DFT results

With r²SCAN with HSE06 band edges, we obtain for a vacant O site (Va_O) in Ti₂PtBa₄O₁₀ (space group Cmce) (8f site, fractional coordinates 0, 0.23, 0.35) (remark: further charges may be stable) a zero phonon line (hole capture at charge +1) of 2.30 eV, a relaxation energy (hole capture at charge +1) of 1.41 eV, a mean phonon energy (hole capture at charge +1) of 49 meV, a lower bound on the Huang Rhys factor (hole capture at charge +1) of 29.1, a classical barrier to nonradiative capture (hole capture at charge +1) of 0.14 eV and an emission peak if radiative (hole capture at charge +1) of 0.89 eV.
With HSE06 hybrid DFT, we obtain for a (1 0 0)-oriented surface of MgGe₂O₅ (space group P-1) (outermost layer O, subsurface Mg, from the bulk band edges) an ionization potential of 8.83 eV.
With r²SCAN+rVV10 with HSE06 band edges, we obtain for a Zn-on-As antisite defect (Zn_As) in ZnK₄As₂ (space group R-3m) an emission width at 300 K (electron capture at charge +1) of 0.31 eV.
With r2SCAN meta-GGA, we obtain for a dilute Y solute on Hf's site in ε-HfH2 (space group I4/mmm) a heat of solution at saturation of 0.37 eV and a change of volume of 7.1 Å³ per solute atom.
With r2SCAN meta-GGA, we obtain for Hf₃Y₅N₈ (space group R-3m) an energy of formation of -1.97 eV per atom.
Calculations on a (1 0 0)-oriented surface of full-Heusler AlNbFe₂ (space group Fm-3m) (outermost layer a half-occupied layer of Fe, subsurface NbAl, from the bulk band edges) with r2SCAN meta-GGA yield an ionization potential of 4.16 eV.
With r²SCAN+rVV10, we obtain for a (1 1 0)-oriented surface of Sc₅Sb₄Te (space group I4/m) (outermost layer a half-occupied layer of ScTe, subsurface ScSb) a tensile surface stress averaged over directions of 1.0 N/m.
Calculations on a (1 0 -1)-oriented surface of GaS₂ (space group P-1) (outermost layer S, subsurface Ga) with r²SCAN+rVV10 yield an outer atoms move out from slab middle (S) of -0.06 Å.
With r2SCAN meta-GGA, we obtain for a (0 0 1)-oriented surface of Pd₇MnP₂ (space group I4/mmm) (outermost layer 2 Pd, subsurface P) a work function of 5.01 eV.
With r2SCAN meta-GGA, we obtain for the (01-12) surface of La2Ni7 (space group R-3m) (ending in La over 2 Ni) a work function of 2.93 eV.
Calculations on a (2 1 0)-oriented surface of NaCl-type lanthanum nitride (outermost layer LaN, subsurface LaN, from the bulk band edges) with HSE06 hybrid DFT yield an ionization potential of 3.05 eV.
With r2SCAN meta-GGA, we obtain for a pair of Sb_Zn and Zn_Sb antisite defects in schafarzikite-type zinc antimonite (charge: 0) (remark: ends as another defect, in which an exchanged atom lies far from the site that it was given) an energy to exchange two nearby atoms of 2.28 eV.
Calculations on a (1 0 1)-oriented surface of HfCrAgS₄ (space group Imma) (outermost layer a half-occupied layer of Cr, subsurface Ag) with r2SCAN meta-GGA yield an empty surface states below conduction bottom of 0.83 eV and a tensile surface stress averaged over directions of -0.4 N/m.
With r²SCAN+rVV10 with HSE06 band edges, we obtain for SnAg₂TeSe₂ (space group Cmc2₁) a p type limit above valence band of -0.16 eV and a n type limit below conduction band of -0.04 eV.
Calculations on B on the C site neighboring O on the C site (B_C–O_C) in 3C-silicon carbide (space group F-43m) with HSE06 hybrid DFT yield a binding energy (positive if they attract) (B_C(-1) + O_C(+2) → B_C–O_C(+1)) of 1.07 eV.
With r²SCAN+rVV10, we obtain for Hg₂CsF₇ (space group Cmmm) a volume of 17.9 Å³ per atom.